{"formula": "cubic silver bromide (100)/cubic barium selenide (100) junction", "xc": "r2SCAN+rVV10", "interface separation energy [J/m^2]": 0.680, "smallest cross-interface atomic separation [angstrom]": 2.63, "interface dipole [eV]": 2.04}
{"formula": "F-43m InP(110) on Cmcm NaAlF4(010)", "xc": "r2SCAN+rVV10 with HSE06 band edges", "valence band offset Ev(InP) − Ev(NaAlF4) [eV]": 4.27, "conduction band offset Ec(InP) − Ec(NaAlF4) [eV]": -3.64}
{"formula": "1L-molybdenum sulfide selenide/1L-Mo0.5W0.5Se2", "xc": "r2SCAN+rVV10", "interfacial binding energy (Eb) [meV Å⁻²]": 17.5, "interlayer separation [angstrom]": 3.46, "interface dipole [eV]": 0.0632}
{"formula": "rhombohedral YZrN2", "sg": "R-3m", "xc": "r2SCAN meta-GGA", "density [g cm⁻³]": 6.57, "decomposition energy (negative if stable) [meV per atom]": -7, "crystal binding energy relative to isolated atoms [eV atom⁻¹]": 6.82, "density of states at the Fermi energy [per eV per atom]": 0.23}